Calculated properties

MgCd2Zn2O5 (space group R3m), -1% biaxial strain in the (10-10) plane | DFT-r2SCAN | lowest zone-centre optic mode frequency (negative when imaginary) 28.95 1/cm
KIF6 (space group #148) | r²SCAN+D4 | lowest zone-centre optic mode frequency (negative when imaginary) -98.97 1/cm | mean high-frequency relative permittivity 2.419 | mean long-wavelength refractive index 1.555 | refractive index difference n_e − n_o 0.033
Zn5Hg3S5Se3 (space group #156), (0001) in-plane biaxial strain of +2.4% | DFT-r2SCAN | lowest zone-centre optic mode frequency (negative when imaginary) 13.10 1/cm
Ta2Mo (space group P4/nmm) | DFT-PBEsol | lowest zone-centre optic mode frequency (negative when imaginary) 74.38 1/cm
Tl2CsI3 (space group #164), cell parameters taken from CsK2I3 | PET-OMAD-S (machine-learned potential) | lowest zone-centre optic mode frequency (negative when imaginary) 25.26 1/cm
NbZrB4 (space group #71) | DFT-PBEsol | lowest zone-centre optic mode frequency (negative when imaginary) 212.7 1/cm | dimensionless electron–phonon coupling λ_el-ph 0.334 | average distance an electron travels between collisions at room temperature 15.06 nm
CuSc3O6 (space group #2), ε_biax = +3% in the (010) plane, all other strains zero | DFT-r2SCAN | lowest zone-centre optic mode frequency (negative when imaginary) 150.8 1/cm
NiV2 (space group #69), ε_biax = +2% in the (010) plane, all other strains zero | PET-OMat-S (machine-learned potential) | lowest zone-centre optic mode frequency (negative when imaginary) 125.8 1/cm
AgBa2P (space group #160) | DFT-PBEsol | lowest zone-centre optic mode frequency (negative when imaginary) 57.95 1/cm
Ir6CoFe2 (space group #162) | DFT-PBEsol | lowest zone-centre optic mode frequency (negative when imaginary) 90.37 1/cm
Ni2HfGe2 (space group I4/mmm) | MACE-MPA-0 (machine-learned potential) | lowest zone-centre optic mode frequency (negative when imaginary) 75.22 1/cm
NiMg (space group #123) | HSEsol | lowest zone-centre optic mode frequency (negative when imaginary) 276.1 1/cm
LiReO4 (space group I-4) | MACE-MPA-0 (machine-learned potential) (remark: doubtful) | lowest zone-centre optic mode frequency (negative when imaginary) 45.35 1/cm
CuCsC2 (space group #131), uniaxial [110] strain of +1.5%, laterally clamped | DFT-PBEsol | lowest zone-centre optic mode frequency (negative when imaginary) 28.49 1/cm | mean high-frequency relative permittivity 3.713 | mean long-wavelength refractive index 1.927
GaAlIn2Se4 (space group #121) | DFT-PBEsol | lowest zone-centre optic mode frequency (negative when imaginary) 26.18 1/cm
Sr2SeH2 (space group #139) | DFT-HSE06 | lowest zone-centre optic mode frequency (negative when imaginary) 95.52 1/cm
ZnCN2 (space group #166) | PET-MAD-S 1.6 (machine-learned potential) | lowest zone-centre optic mode frequency (negative when imaginary) 162.3 1/cm
TiNbSi3C5 (space group P3m1) | DFT-r2SCAN | lowest zone-centre optic mode frequency (negative when imaginary) 53.79 1/cm
PdZr2Sb3 (space group #115) | PET-OMAD-S (machine-learned potential) | lowest zone-centre optic mode frequency (negative when imaginary) 64.00 1/cm
ZrS2Br2 (space group C2/m), -1% biaxial strain in the (001) plane | rVV10 | lowest zone-centre optic mode frequency (negative when imaginary) 63.29 1/cm
Al5N2As3 (space group Imm2), on the lattice of Ga5N2As3 | DFT-PBEsol | lowest zone-centre optic mode frequency (negative when imaginary) 87.21 1/cm
Al2Zn2Ca (space group #123) | DFT-PBEsol | lowest zone-centre optic mode frequency (negative when imaginary) 131.4 1/cm | phonon contribution to the basal-plane electrical resistivity at room temperature 7.756 uOhm cm | phonon-limited resistivity along the c axis at room temperature 11.66 uOhm cm | dimensionless electron–phonon coupling λ_el-ph 0.298 | average distance an electron travels between collisions at room temperature 15.70 nm
NbCsO3 (space group #160) | DFT (LDA) | lowest zone-centre optic mode frequency (negative when imaginary) 163.1 1/cm
SnInTi6 (space group #187) | HISS | lowest zone-centre optic mode frequency (negative when imaginary) 52.57 1/cm